{"formula": "the reaction Si2Cl6* → 2 SiCl3* on Co/Si-terminated CoSi2(110)", "xc": "rev-vdW-DF2", "remark": "this method missed its lab check; DFT didn't follow the whole path", "forward activation barrier from the adsorbed reactant [eV]": 0.36, "energy of the activated complex relative to the reactant in the gas phase [eV]": -0.22}
{"formula": "amorphous In-Ga-O with In:Ga = 1:2", "case": "In atom (bonded to 6 O; 3.27 Å from the defect) at interstitial H (charge +1; as a hydroxyl; nearest metals Ga at 2.3 Å, Ga at 2.4 Å, In at 2.5 Å, Ga at 3.0 Å and In at 3.0 Å)", "xc": "HSE06 on r2SCAN geometries", "remark": "such values missed their lab check, which had only other elements; a learned potential made the glass", "C_Q(¹¹⁵In) [MHz]": -125}
{"formula": "NbC", "sg": "Fm-3m", "case": "Ir on Nb's site, rich limits set by the pure elements or spontaneous vacancies, ignoring other compounds", "xc": "DFT-r2SCAN", "remark": "not checked against measurements", "defect formation energy of dissolved Ir, Nb-rich chemical potentials, bulk Ir reference [eV]": 2.81, "defect formation energy of dissolved Ir, C-rich chemical potentials, bulk Ir reference [eV]": 2.75}
{"formula": "bare (110)-oriented Mo", "case": "band of the skeletal bend at CH bonded to two C and two Mo (mixed with the bend of CH bonded to two C and two Mo; the higher in wavenumber of 2 such; one mode per cell) at the reacting site before the step C5H5* + H* → CpH (earlier: CpH dissociates at a bond to H), 1.1 nm² cell", "xc": "rev-vdW-DF2", "remark": "not checked against measurements", "out-of-plane IR intensity per cell [km/mol]": 0.0}